First-principles data

According to r2SCAN, tetragonal ordered Sn0.1Si0.9 [I-4m2] (remark: doubtful: it includes the strain energy of another functional's geometry) has a formation energy from the elements of 0.06 eV atom⁻¹.
According to PBEsol+D3, trigonal ordered CdS0.75Te0.25 [P3m1] has an incompressibility of 66 GPa.
According to r2SCAN, rhombohedral Al2Mg3O6 [R3m] has an effective mass of electrons of 0.37 m_0.
According to WC, CdHgSe2 [P-4m2] (+0.5% biaxial strain in the (001) plane) has an E(ε) − E(0) of 0.119 meV per atom and a ⟨σ∥⟩ (tension positive) of 0.151 GPa.
At the GW (G0W0@PBE) level, HfZr2SnO8 [P-4m2] shows a calculated energy band gap of 3.63 eV.
At the PBE0 level, rhombohedral ZnGeN2 [R3m] shows a calculated direct band gap of 1.193 eV. Experimentally, ZnGeN2 (orthorhombic, Pna21) has a band gap of 3.3 eV.
At the PBE level, monoclinic Ir2PtRuSi8 [P2/m] (external pressure of 2.5 GPa) shows a cell volume per atom of 15.4 Å³/atom.
At the LDA level, tetragonal Ti2PbSrO6 [P4/mmm] (-2% equibiaxial strain in (001)) (remark: doubtful) shows a directional harmonic mean hole mass ⟨1/mh*⟩⁻¹ of 0.767 m_0.